formula; space group; functional; result
Mg5Zn3; I4/mmm; r²SCAN; "shortest Mg–Zn distance 2.81 Å; Mg–Mg nearest-neighbor distance 3.03 Å"
La5In2Te2; Cmce; r2SCAN+rVV10; "In–In nearest-neighbor distance 2.96 Å; shortest La–Te distance 3.30 Å"
La2In3Al; Fmmm; r²SCAN; "shortest In–Al distance 2.73 Å; shortest La–In distance 3.43 Å"
CsDy2Ag3Te5; Cmcm; r2SCAN+rVV10; "shortest Ag–Te distance 2.76 Å; shortest Dy–Te distance 3.06 Å; shortest Cs–Te distance 3.77 Å"
Ca2Ru2CAs2; C2/m; r²SCAN; "shortest Ru–C distance 1.85 Å; shortest Ru–As distance 2.44 Å; shortest Ca–C distance 2.69 Å"
Ca2Ni4Ge3Si; P-4m2; r²SCAN; "shortest Ni–Ge distance 2.35 Å; shortest Ni–Si distance 2.35 Å; shortest Ca–Ni distance 3.09 Å"
Pt2AuZn6; C2/m; r²SCAN; "shortest Pt–Zn distance 2.65 Å; shortest Au–Zn distance 2.70 Å"
Tl5YCl8; C2; r2SCAN+rVV10; "shortest Y–Cl distance 2.64 Å; shortest Tl–Cl distance 2.95 Å"
TaNbCAs; P63mc; r²SCAN; "shortest Ta–C distance 2.21 Å; shortest Nb–C distance 2.24 Å; shortest Ta–As distance 2.66 Å"
Ti5Os4Be; P4/mmm; r²SCAN; "shortest Ti–Be distance 2.59 Å; shortest Ti–Os distance 2.64 Å"
AgCu7F12; R-3; r2SCAN+U; "shortest Cu–F distance 1.95 Å; shortest Ag–F distance 2.57 Å"
Y3SnSe2; Immm; r2SCAN+rVV10; "shortest Y–Se distance 2.94 Å; shortest Y–Sn distance 2.96 Å"
Mg3In2Sn; Cmmm; r²SCAN; "shortest Mg–Sn distance 3.07 Å; shortest Mg–In distance 3.11 Å"
Ba2HfVO6; I4/mmm; r2SCAN+U; "shortest V–O distance 1.88 Å; shortest Hf–O distance 2.08 Å; shortest Ba–O distance 2.86 Å"
TmBiCl6; C2; r2SCAN+rVV10; "shortest Tm–Cl distance 2.60 Å; shortest Bi–Cl distance 2.72 Å"
Mg6IrZn5; P2/m; r²SCAN; "shortest Mg–Zn distance 2.71 Å; shortest Mg–Ir distance 2.73 Å; Zn–Zn nearest-neighbor distance 2.77 Å"
Pt9Sn2Bi; P4/mmm; r²SCAN; "Pt–Pt nearest-neighbor distance 2.82 Å; shortest Pt–Sn distance 2.83 Å; shortest Pt–Bi distance 2.88 Å"
LiBrF4; C2/c; r²SCAN; "shortest Br–F distance 1.91 Å; shortest Li–F distance 1.95 Å"
RhCu5Au4; P4/mmm; r²SCAN; "shortest Rh–Cu distance 2.58 Å; shortest Cu–Au distance 2.69 Å"
Bi3Te2Se; P-3m1; r2SCAN+rVV10; "shortest Bi–Se distance 2.91 Å; Bi–Bi nearest-neighbor distance 3.03 Å; shortest Bi–Te distance 3.05 Å"
Ti2RhGe2; P4/mbm; r²SCAN; "shortest Rh–Ge distance 2.43 Å; shortest Ti–Ge distance 2.62 Å"
Cs2CuPdO4; Amm2; r2SCAN+U; "shortest Cu–O distance 1.82 Å; shortest Pd–O distance 1.97 Å; shortest Cs–O distance 2.96 Å"
Rb2NpO2Cl4; C2/m; r2SCAN+rVV10; "shortest Np–O distance 1.76 Å; shortest Np–Cl distance 2.65 Å; shortest Rb–O distance 3.08 Å"
La2Ru2Zn2C; C2/m; r²SCAN; "shortest Ru–C distance 1.87 Å; shortest Ru–Zn distance 2.57 Å; shortest La–C distance 2.76 Å"
Sr10CuRu4O20; I4/m; r2SCAN+U; "shortest Ru–O distance 1.86 Å; shortest Cu–O distance 2.02 Å; shortest Sr–O distance 2.42 Å"
Tl2HfCl4F2; C2/m; r2SCAN+rVV10; "shortest Hf–F distance 1.97 Å; shortest Hf–Cl distance 2.47 Å; shortest Tl–F distance 2.78 Å"
CuZrS3; P21/m; r²SCAN; "shortest Cu–S distance 2.29 Å; shortest Zr–S distance 2.62 Å"
SrY3Ir8; R3m; r²SCAN; "Ir–Ir nearest-neighbor distance 2.65 Å; shortest Y–Ir distance 3.10 Å; shortest Sr–Ir distance 3.14 Å"
C5H5BrClN; Pca21; r2SCAN+rVV10; "shortest H–N distance 1.07 Å; shortest C–H distance 1.08 Å; shortest C–N distance 1.34 Å; shortest C–Br distance 1.88 Å; shortest H–Cl distance 1.92 Å"
CaMnPd6; P4/mmm; r²SCAN; "shortest Mn–Pd distance 2.74 Å; Pd–Pd nearest-neighbor distance 2.74 Å; shortest Ca–Pd distance 2.83 Å"
Ti6C4Sb; Cmcm; r²SCAN; "shortest Ti–C distance 2.05 Å; shortest Ti–Sb distance 2.70 Å"
La6TeSe3S2; C2/m; r2SCAN+rVV10; "shortest La–S distance 2.93 Å; shortest La–Se distance 2.95 Å; shortest La–Te distance 3.13 Å"